1. the aqueous cleavage of the Si-O bond of Si(OSiH3)2(OH)-OSiH3 (a cluster model of SiO2) by H2O2 (keeping its O-O bond), 3 further explicit waters, etchant at 1 mol/L, associative path: ωB97M-V/SMD//B3LYP-D4 (remark: this method missed its lab check; in ωB97M-V/SMD it lies below a neighboring minimum, so is no barrier from that side) G_rel of the Si–O bond-forming, H-transfer transition state TS1 (25 °C, zero at separated reactants) 73.6 kJ/mol